Simulation summary

## amorphous SiO2 with a surface OH concentration of 4.1 per nm², reaction O-Si(nPr)(OMe)2* + H2O → O-Si(nPr)(OH)(OMe)* + MeOH (co-reactant's ligand exchange; following O-H* + Si(nPr)(OMe)3 → O-Si(nPr)(OMe)2* + MeOH; the grafted Si is bonded to one O of the surface), 1.45 nm² supercell
r2SCAN+rVV10 results
remark: one patch of a glass that a learned potential made
Bader net atomic charge on the reacting Si atom, transition state: 3.24 e